Calculated properties

PBE0-D3(BJ) on r2SCAN+rVV10 geometries predicts that the reaction Si-O + NH3 → Si-NH2 + H-O of one molecule with one Si-O bond in Si2N2O in the amorphous state (mean over 3 typical bonds) (remark: the same calculation in r2SCAN+rVV10 missed its lab check on reaction energies; a learned potential made the glass; at some sites the attacked bond doesn't fully break) has an energy of reaction from the separated gas molecule and glass, negative when energetically favored of 1.35 eV.
ωB97M-V//r2SCAN+rVV10 predicts that the reaction SiHSiH3(g) + H* → SiH2(SiH3)* (insertion in a surface bond) at a surface Si atom that is rebonded to a step on H-passivated Si(001)-(2×1) with rebonded SB step edges (4.73 nm² cell) (remark: not checked against measurements; a structure isn't fully relaxed) has an E(product) − E(separated reactants) of -2.83 eV.
rev-vdW-DF2 predicts that the reaction IrF6* → IrF5* + F* on Ir(111) precovered with 9.7 F per nm² (1.03 nm² cell) (remark: this method missed its lab check on clean surfaces' barriers) has an Ea from the adsorbed reactant of 0.51 eV, an ETS − E(gas-phase reactant) of -1.71 eV and a coverage-induced shift of the transition-state energy from its clean-surface value, both relative to the gas phase of 0.46 eV.
rev-vdW-DF2//r2SCAN+rVV10 gives WF6 adsorbate on a hydroxylated monoclinic HfO2(-111) surface with terminal and bridging OH coverages of 2.3 and 2.3 per nm², respectively (coverage 0.76 per nm², intact) (remark: not checked against measurements) a binding energy to the surface (negative if bound) of -1.97 eV.
r2SCAN+rVV10 gives one Re atom on free-standing graphene with a four-atom vacancy (one C plus its three nearest neighbours removed) whose 6 rim atoms each carry one H (remark: not checked against measurements; a trap on the path costs more to leave; assumes that the spin changes freely; leaving the opening costs more) an out-of-plane migration barrier through the layer from the landing site of 0.44 eV.
transition-state theory on optB88-vdW//r2SCAN+rVV10 (no better than guessing on published processes) predicts that the initial uptake of tetrakis(dimethylamido)hafnium after the inhibitor acetic acid (100 Pa; a layer with a one-molecule gap in each cell wherever it stays, which leaves SiOCH with none) on bare W(110) vs. methylated amorphous SiO2 standing in for SiOCH, σ(Si-CH3) = 2.8 nm⁻², σ(OH) = 1.4 nm⁻² (precursor at 10 Pa) (remark: r2SCAN+rVV10 missed its lab check on sticking probabilities; first steps on ideal surfaces, not a film's selectivity; one patch of a glass that a learned potential made; the slab may have a lower form; this approach missed its lab check on selectivity; uptake on SiOCH may be too high; uptake on W(110) is rough) has a base-10 logarithm of the uptake rate on W(110) relative to SiOCH at 150 °C of -28.1, a base-10 logarithm of the uptake rate on W(110) relative to SiOCH at 250 °C of -24.8 and a base-10 logarithm of the uptake rate on W(110) relative to SiOCH at 350 °C of -22.5.
ωB97M-V//r2SCAN+rVV10 gives 2,2,6,6-tetramethyl-3,5-heptanedione (enol) adsorbed on hydroxylated monoclinic ZrO2(-111), with 4.5 bridging OH per nm² (coverage 0.56 per nm², intact) (remark: not checked against measurements; at best metastable, as a reacted form is lower in r2SCAN+rVV10) a binding energy to the surface (negative if bound) of -1.52 eV.
PBEsol on rescaled r2SCAN geometries gives an isolated [111] wire in vacuum, 1.47 nm in diameter, of Au in Fm-3m (69 atoms per repeat) (remark: this method missed its lab check on elements' work functions) a work function Φ of 5.04 eV.
HSE06 gives the S adatom defect in free-standing monolayer GaS (remark: the same atoms are lower as another defect; not checked against measurements) a binding energy of the free neutral atom to the sheet (positive if bound) of 1.29 eV.
r2SCAN+rVV10 predicts that Be-doped tetragonal (P42/nmc) Hf0.5Zr0.5O2 with Be on 6.25% of cation sites and compensating vacancies on 3.12% of O sites (stress-free, one quasi-random Hf15Zr15Be2O62 cell) has a mean Z* of Be of 2.01 e, a mean Z* of Hf of 5.19 e, a mean Z* of Zr of 5.31 e and a mean Z* of O of -2.61 e.
r2SCAN ΔSCF on r2SCAN+rVV10 geometries gives a Si atom (in C2H6ClSi; bonded to 2 C and Cl, and to 2 Ru of the surface) of reacted SiMe2Cl2 (split into C2H6ClSi (on Ru) and Cl (on Ru)) on clean Ru(0001) surface (coverage 0.99 per nm²) (remark: not checked against measurements; other products may be lower) a core-level Si 2p3/2 binding-energy shift (relative to Si bonded to 2 C and 2 Cl in gaseous SiMe2Cl2, after adding the adsorbate-free surface's work function) of -2.86 eV, an initial-state part of the Si 2p3/2 shift (relative to Si bonded to 2 C and 2 Cl in gaseous SiMe2Cl2, after adding the adsorbate-free surface's work function) of -0.05 eV and a final-state (screening) part of the Si 2p3/2 shift (relative to Si bonded to 2 C and 2 Cl in gaseous SiMe2Cl2, after adding the adsorbate-free surface's work function) of -2.81 eV.
HSE06-D3(BJ)//r2SCAN+rVV10 gives the reaction SiH4(g) → SiH3* + H* (dissociative adsorption) at the two atoms of one dimer (bare Si and bare Si) on clean 2×1-reconstructed Si(001) surface with one Sn impurity just beneath the reaction site (2.36 nm² cell) (remark: not checked against measurements) an E_ads before reaction (negative = bound) of -0.46 eV and an E(product) − E(separated reactants) of -2.31 eV.
r2SCAN+rVV10 gives Co-substituted polar orthorhombic Hf0.5Zr0.5O2 with Co on 9.38% of cation sites and 4.69% of the O sites vacant to compensate it (stress-free, one quasi-random Zr15Hf14Co3O61 cell) an εr^S (static, mean) of 24.9, a static dielectric constant along the long a axis at fixed strain of 20.3, a clamped static relative permittivity along b of 24.7 and a static relative permittivity εr along the polar c-axis at constant strain of 29.7.
r²SCAN gives zinc blende AlN with Sc on 41.7% of the cation sites (stress-free, one quasi-random Al28Sc20N48 cell) (remark: not checked against measurements) an energy relative to the wurtzite-type (B4) structure of 154.0 meV per formula unit.
rev-vdW-DF2//PBE0-D3(BJ) gives the gas-phase reaction PtI2 → PtI + I (remark: not checked against measurements; spin-orbit coupling is treated only roughly) a molar reaction enthalpy at 298 K of 264.7 kJ/mol.
scalar-relativistic r2SCAN predicts that an isolated pair of neutral Ba and Lu atoms (lowest electronic state found, spin-unrestricted) has a number of spin-up minus spin-down electrons with the atoms 1.1 Å apart of 1, a number of spin-up minus spin-down electrons with the atoms 1.2 Å apart of 1, a number of spin-up minus spin-down electrons with the atoms 1.3 Å apart of 5, a number of spin-up minus spin-down electrons with the atoms 1.4 Å apart of 5, a number of spin-up minus spin-down electrons with the atoms 1.5 Å apart of 5 and a number of spin-up minus spin-down electrons with the atoms 1.6 Å apart of 3.